Formula	System	Method	Shortest bond length from Cu to the ligand's phenolic O [Å]	Longest bond length from Cu to the ligand's phenolic O [Å]	Cu–OH distance [Å]	r(Cu–O_water) [Å]
monoanion [Cu(C₆H₄O₂)(OH)(H₂O)]⁻ in water solution	square planar, doublet, ligand bound by 2 phenolic O; ligand, in any protonation state: catecholate	B3LYP-D4/C-PCM with no outer waters	1.928	1.951	1.901	2.087